Simulation summary

Task: estimate the HSE06 result for the complex formed by a substitutional Zr impurity at the Al site and a H interstitial in wurtzite aluminium nitride (space group No. 186) (charge +1, spin 1/2, about Cs symmetry, nucleus: N with 3 Al at 1.90 to 1.92 Å and 1 Zr at 2.09 Å, 2.19 Å from the atom with the most spin) (remark: this charge is never the stable one).
Answer: ¹⁴N Fermi contact hyperfine constant 6.63 MHz, ¹⁴N dipolar HFCC A_dip (A∥ = A_iso + 2A_dip) 2.99 MHz, ¹⁴N quadrupole coupling constant e²qQ/h -0.79 MHz, electric field gradient asymmetry parameter 0.08, ∫(ρ↑ − ρ↓) dV over the atom's Voronoi cell 0.051 electrons and l = 0 projected spin population in the atom's PAW sphere 0.003 electrons